Simulation summary

compound, symmetry, case, method, cell volume per atom [Å^3/atom]
CoGaAl2, "Cmcm, orthorhombic", under biaxial strain of -3% in the (010) plane, HSE06, 13.3